Calculated properties

SevenNet-0 (machine-learned potential) run on Hg3ZnSe4 (space group I-42m) finished: shear modulus (Hill average) = 11.90 GPa, Young's modulus (Hill average) = 32.76 GPa, elastic constant C11 = 54.01 GPa, elastic constant C12 = 40.14 GPa, elastic constant C13 = 39.57 GPa, elastic constant C33 = 52.46 GPa
PBEsol run on Zr4Cu3In (space group P4/mmm) finished: bulk modulus = 116 GPa